Computed values

Within HSE06, the TiAl₂O₅(0 1 0) surface (Cmc2₁, no. 36) (O termination above O and Ti, from the bulk band edges) is found to have an electron affinity of 4.37 eV.
Within r2SCAN, a statistically disordered mixed crystal of Lu₂Ti₀.₂Sn₁.₈O₇ (Fd3̄m, no. 227) is found to have a formation energy of -2.87 eV per atom.
Silicon-vacancy-assisted migration of silicon-site germanium in diamond-cubic Si (net charge 0) was studied in HSE06, where its migration barrier (in all three dimensions) equals 0.60 eV and its top of the highest hop in which the guest moves equals 0.40 eV.
Interstitial lithium in Li₃SbO₄ (P2/c, no. 13) (at the chemical potential limit most favorable to the defect) was studied in r2SCAN with HSE06 band edges, where its formation energy with Fermi level in mid gap equals 0.06 eV.
C on O's site next to Sr on Zr's site in monoclinic ZrO2 (P21/c) was studied in HSE06, where its metastable transition level above valence band (+3/+2) equals 2.16 eV, its metastable transition level below conduction band (+3/+2) equals 3.04 eV, its metastable transition level above valence band (+2/+1) equals 3.29 eV, its metastable transition level below conduction band (+2/+1) equals 1.92 eV, its metastable transition level above valence band (+1/0) equals 3.21 eV and its metastable transition level below conduction band (+1/0) equals 2.00 eV.
Within r2SCAN, the AlZrNi₂(1 0 0) surface (Fm3̄m, no. 225) (2 Ni termination above ZrAl and, on the other side, ZrAl termination above 2 Ni) is found to have a mean surface energy of 2.29 J/m² and a mean tensile surface stress averaged over directions of 2.7 N/m.
Within r2SCAN, a pair made of a sulfur-for-oxygen substitution and a vacant zinc site in B4 ZnO (remark: S_O–v_Zn can rearrange into a lower defect) is found to have a lowest energy found relative to the nearest pair (charge -2, 3.23 Å apart) of 0.65 eV, a lowest energy found relative to the nearest pair (charge -2, 3.79 Å apart) of 0.63 eV and a lowest energy found relative to the nearest pair (charge -2, 4.57 Å apart) of 0.67 eV.
Within r2SCAN with HSE06 band edges, interstitial oxygen in Ti₂CaO₅ (Pbam, no. 55) (remark: further charges may be stable) is found to have a zero phonon line (electron capture at charge -1) of 2.16 eV, a relaxation energy (electron capture at charge -1) of 1.43 eV, a mean phonon energy (electron capture at charge -1) of 61 meV, a lower bound on the Huang Rhys factor (electron capture at charge -1) of 23.5 and a classical barrier to nonradiative capture (electron capture at charge -1) of 0.09 eV.